Simulation summary

beta-Si$_3$N$_4$, Os substituting for Si, net spin moment: 1 μB for charge -3, 2 μB for charge -4 by HISS (remark: one charge is never the lowest (negative U); the spin is unsure; an unsure charge correction) => mass-weighted displacement ΔQ between charge states -3 and -4 3.53 amu^½ Å, largest atomic displacement between the -3 and -4 charge states 0.50 Å
single Br-for-Si substitution 5.4 Å under the terminating Sc plane of ScSi(010), axes c < a < b by rev-vdW-DF2 (remark: this method missed its lab check on pure metals) => substitution energy of Br for Si (Br referenced to gas-phase HBr minus ½ H$_2$, Si to solid Si) 1.29 eV
monoclinic InGaZnO$_4$ [P2/m, No. 10], Ag substituting for Ga, cation-ordered structure, total magnetic moment 1 μB for q = -1 and 0 μB for q = -2 by HISS + one-dimensional multiphonon theory with HSE06 coupling (remark: other routes probably dominate; depends on where the coupling is taken; such values missed their lab check badly, and real capture can be far faster) => direct MPE hole capture cross section at room temperature (initial charge -2) 7.4e-21 cm²
AlN, W interstitial defect, using elemental reference phases for the atomic chemical potentials by rev-vdW-DF2 with HSE06 band edges (remark: a lower state may be missing; an unsure finite-size correction; not checked against measurements) => formation energy for E$_F$ in the middle of the band gap 10.68 eV, stable charge state q at midgap E$_F$ 2 e
HfZrO4 [P-1], Ge on Zr's site, an ordered alloy, with the pure elements as reservoirs by r2SCAN with HSE06 band edges (remark: not checked against measurements) => formation energy for E$_F$ in the middle of the band gap 7.12 eV, stable charge state q at midgap E$_F$ 0.00 e
Ti_Hf in free-standing monolayer 1T-HfS$_2$ by dielectric-dependent range-separated hybrid r2SCAN (remark: such values missed their lab check) => E(0/1-) - E$_{VBM}$ 2.14 eV, E$_{CBM}$ - E(0/1-) 0.92 eV, ε(0/-1) vs. vacuum -5.36 eV
CH$_3$CH(O)CH$_2$N(CH$_2$)CH$_2$ dissociation into CH$_3$CH(O)CH$_2$NCH$_2$ and CH$_2$ on the Ni-terminated (100) surface of δ-Ni$_2$Si (lattice axes b < a < c) by r2SCAN+rVV10//rev-vdW-DF2 (remark: the same calculation in rev-vdW-DF2 missed its lab check) => activation energy from the adsorbed reactant 1.31 eV
Bi adatom on Cu(111) by r2SCAN+rVV10 (remark: this method missed its lab check on metal adatoms) => adsorption energy relative to the free atom (negative = bound) -2.990 eV
an extra Al atom in densified amorphous SiO2, charge +2, Fermi level at mid-gap, mean over cells' lowest sites by r2SCAN (remark: not checked against measurements; the glass is a bond-switching model) => formation energy in the Al-rich limit (bulk Al reference) 2.34 eV, solution energy relative to a free Al atom -1.25 eV
IrCl(CO)(ads) → IrCl(ads) + CO(ads) on mixed-terminated (Al/Ir) IrAl(110) by harmonic transition-state theory on rev-vdW-DF2 (remark: this method missed its lab check on barriers) => log10 of the forward rate constant in s⁻¹ at 200 °C 2.5, log10 of the forward rate constant in s⁻¹ at 300 °C 4.3, log10 of the forward rate constant in s⁻¹ at 400 °C 5.5, log10 of the site-normalized backward rate constant in s⁻¹ at unit coverages, 300 °C 3.8
Si(100)-(2×1), with one F on each dimer atom, C atom (bonded to 3 H and N; one of 2 alike) of intact adsorbed SiMe3(NMe2), coverage 0.85 per nm² by r2SCAN+rVV10 => d_C-H 1.09 Å, d_C-N 1.49 Å, perpendicular height above the outermost heavy atom of the adsorbate-free substrate 1.1 Å
pristine ($\bar{1}$11) facet of m-HfO$_2$, C atom (bonded to 3 H and C; 1.8 Å above the adsorbate-free surface's top heavy atom) of intact adsorbed GaEt3, areal coverage of 0.76 per square nanometer by PBEsol ΔSCF on r2SCAN+rVV10 geometries (remark: its lab check passed, but had no case like this) => carbon 1s ionisation energy referred to the adsorbate-free surface's vacuum level after calibration against a single measured line 289.69 eV
rupture of the Si–N linkage upon HF$_2$⁻ attack on Si(NH$_2$)$_2$F–NHSiH$_3$ (a molecular model of silicon nitride) in aqueous media, 1 further explicit water, etchant at 1 mol/L, associative path by LC-ωPBE-D3(BJ)/SMD//B3LYP-D4 (remark: this method missed its lab check; the change with temperature is unreliable; probably overstates the barrier, as another protonated group would leave first; with so few waters the separated reactants lie too high, so the etchant seems too reactive; ωB97M-V's Si-N barriers are far below those from measured etch rates) => lg(k/s⁻¹) per bond from Eyring theory at 80 °C and c(etchant) = 1 mol/L 4.2
C14 Laves phase CaCd$_2$, DFT-r2SCAN optimised crystal structure by r2SCAN => average carrier speed at the Fermi level 6.89 ×10⁵ m/s
clean NiAl(110) surface after uptake of 17.3 S atoms/nm², periodic surface cell, 0.92 nm² in area by r2SCAN+rVV10 (remark: a rebuilt layer, which a real surface needn't reach; r2SCAN+rVV10's magnetism here may be an artefact) => mean net atomic charge (Bader) before modification, surface Ni that gains 1 added S neighbors -1.76 e, mean Bader charge of surface Ni bonded to 1 added S, after modification -1.38 e, initial mean bond distance to back-bonded Al neighbors, intact bonds, for surface Ni that takes up 1 added S 2.466 Å, mean Ni–Al back-bond length after modification, intact back bonds of surface Ni bonded to 1 added S 2.464 Å
a-InGaZnO (In:Ga:Zn = 2:1:1), O atom (bonded to 3 In; to 3 In and 1 Zn without the defect; 3.44 Å from the defect) at an O vacancy (charge +2; the missing O was bonded to 2 In and 1 Ga; nearest metals In at 2.2 Å, Ga at 2.9 Å, Zn at 3.2 Å, In at 3.4 Å and Ga at 3.8 Å) by r2SCAN (remark: not checked against measurements; a learned potential made the glass; without the cell's charged background, about 0.2 eV higher per unit of positive charge; with the core hole its sign may differ) => O 1s XPS binding energy shift (initial-state approximation) referenced to the mean of all O sites in the defect-free film -0.08 eV, initial-state ΔBE(O 1s) vs. the same atom without the defect -0.34 eV
O vacancy in the near-interface region of amorphous SiO$_2$ on a single MoS$_2$ layer, d = 2.7 Å from interface 1 into a-SiO$_2$, local coordination 2 × Si by TASK (remark: one site in one model; not converged with the cell's size; the same calculation in HSE06 missed its lab check) => effective correlation energy U_eff at charge state +1 -0.15 eV
SiOCH model surface of methylated a-SiO$_2$ (2.8 Si-CH$_3$/nm², 1.4 OH/nm²), reaction C2F3O2* + H2 → CF3COOH + H* at a full inhibitor layer of CF3COOH (bound by CF3COOH + OH* → C2O2F3* + H2O; 0.7 per nm²), 1.45 nm² of surface per supercell by rev-vdW-DF2//r2SCAN+rVV10 (remark: r2SCAN+rVV10 missed its lab check on layers' densities and losses; one patch of a glass that a learned potential made; the slab may have a lower form) => energy barrier with respect to the adsorbed state 1.77 eV, apparent barrier (transition state vs. separated reactants) 1.67 eV, reaction energy to the adsorbed products, relative to the separated reactants 0.65 eV, overall energy change of reaction from isolated reactants to isolated products 0.95 eV, byproduct desorption energy, E$_{des}$ 0.30 eV
the reaction Ir(C2H4)* → Ir* + C2H4* on Ir(111) precovered with 9.7 Zn per nm², 1.03 nm² cell by rev-vdW-DF2 (remark: this method missed its lab check on clean surfaces' barriers; the surface itself rearranges; only an estimate, as no saddle converged) => activation energy from the adsorbed reactant 1.66 eV, reverse activation barrier from the separately adsorbed products 0.70 eV
polar orthorhombic (Pca21) HfO2 with Ce on 6.25% of the cation sites, (111) film at 0% biaxial strain, one quasi-random Hf30Ce2O64 cell by LDA (remark: not checked against measurements) => mean static k value at fixed strain 22.4, film k value (static, out-of-plane, fixed strain) 22.4, average high-frequency dielectric constant ε$_∞$ 5.34, ε$_{aa}$(0) at fixed strain, a being the long axis 20.0, clamped static relative permittivity along b 24.6, static dielectric constant along the polar c axis at fixed strain 22.6
gaseous Zn(C2H5)I, 10 Pa in N$_2$ diluent (100 Pa) by unimolecular rate theory on ωB97M-V//PBE0-D3(BJ) (remark: this method missed its lab check on main-group rates) => log10 of the total unimolecular decomposition rate constant in s⁻¹ at 100 °C, one-step channels -16.4, log10 of the total unimolecular decomposition rate constant in s⁻¹ at 200 °C, one-step channels -10.2, log10 of the total unimolecular decomposition rate constant in s⁻¹ at 300 °C, one-step channels -6.1, log10 of the total unimolecular decomposition rate constant in s⁻¹ at 400 °C, one-step channels -3.1, temperature giving a total first-order rate constant of 0.01 s⁻¹ for one-step unimolecular decomposition 450 °C
clean ruthenium (0001) surface, reaction C4H9S* + H2 → BuSH + H* at a full inhibitor layer of butanethiol (bound by BuSH → C4H9S* + ½ H2; 5.7 per nm²), 1.57 nm² supercell, gas pressure 10 Pa by transition-state theory on optB88-vdW//r2SCAN+rVV10 (remark: r2SCAN+rVV10 missed its lab check on layers' densities and losses; a higher saddle may lie on the way; a lower path may exist; the saddle may be that of another motion) => log10 of the backward rate constant (s⁻¹) at 250 °C 12.6, log10 γ (γ = reaction probability per collision) at 250 °C -13.1
W [Im-3m], free-standing 1.19 nm diameter [111] nanowire, 19 atoms per repeat by RPBE on rescaled r2SCAN geometries (remark: this method missed its lab check on elements' work functions) => Φ 4.43 eV
P-doped amorphous SiO2 (PSG) with eight Si atoms for every P atom (simulation cell Si$_{32}$P$_4$O$_{74}$), reaction Si-O + HBr → Si-Br + H-O of one molecule with one Si-O bond, at a typical Si–O–Si linkage of 158°, breaking bond 1.61 Å, target Si bonded to 4 O, leaving O to 2 Si by r2SCAN+rVV10 (remark: not checked against measurements; the glass is a bond-switching model) => energy of the pre-reaction complex relative to the gas-phase molecule and the bare glass -0.20 eV
Al substituting for Ni at the Σ5 (310)[001] symmetric tilt grain boundary in fluorite NiSi$_2$, most compressed Ni substitutional site, solute coverage 1/0.92 nm⁻² by r2SCAN (remark: not checked against measurements) => ΔE$_{seg}$ from a substitutional site in bulk NiSi$_2$ (negative = attractive) -0.04 eV
interstitial H near the interface of SiO$_2$ with the ±c faces of 4H-SiC, 1.1 Å into the amorphous SiO2 from interface 2, the C face, (000-1), of 4H-SiC against SiO2, bonded to 1 O at charge +1, bonded to 1 O at charge -1 by HSE06 (remark: one site in one model) => total spin magnetization in charge state 0 1 μ_B, shortest bond length of the H atom, to Si, charge state 0 1.465 Å, intrinsic atomic orbital charge, H atom, q = 0 -0.21 e, maximum Hirshfeld spin moment on a single atom (C), charge state 0 0.57 μ_B
reaction Mo((CH3)3CN)2(N(CH3)2)2* + O* → Mo(CH3C(CH2)(CH3)N)((CH3)3CN)(N(CH3)2)2* + OH* on Mo(111) by RPBE//rev-vdW-DF2 (remark: this method puts whole depositions too far uphill) => ΔE$_{rxn}$ (species adsorbed separately) 0.14 eV
reaction TaFCl$_2$(g) + e⁻ → TaCl$_2$(g) + F⁻(g) by B2GP-PLYP-D3(BJ)//ωB97X-D3(BJ) (remark: not checked against measurements; a ground state's spin is unsure) => thermodynamic threshold energy at 0 K 3.07 eV
gas-phase reaction Al(C2H5)2(CH3) → AlH(C2H5)(CH3) + C2H4 by ωB97M-V//PBE0-D3(BJ) in PySCF (remark: this method missed its lab check on main-group barriers) => ΔH‡(298 K), single step 126.7 kJ/mol
a-InGaZnO (In:Ga:Zn = 3:1:2), O atom (bonded to 4 In; 3.11 Å from the defect) at interstitial H (charge +1; as a hydroxyl; nearest metals Zn at 2.2 Å, Ga at 2.5 Å, In at 2.6 Å, In at 2.9 Å and In at 2.9 Å) by HSE06 on r2SCAN geometries (remark: such values missed their lab check; a learned potential made the glass) => ¹⁷O quadrupole coupling constant (C_Q) 1.82 MHz
atomic O on Rh(211) by r2SCAN+rVV10//rev-vdW-DF2 (remark: the same calculation in rev-vdW-DF2 missed its lab check; the slab's lower magnetic state isn't used) => formation energy relative to H$_2$O(g) and H$_2$(g) 0.11 eV
free-standing (011) slab of polar orthorhombic (Pca21) ZrO$_2$ with 8 cation layers, c as the polar axis, uptake of 3 HCl per surface in a 38 Å² cell by r2SCAN+rVV10 (remark: not checked against measurements; it may have no barrier to the lower form; only metastable) => effective coordination number in cation layer 7, counted from the positively polarized surface 6.9, effective coordination number in cation layer 8, counted from the positively polarized surface 6.3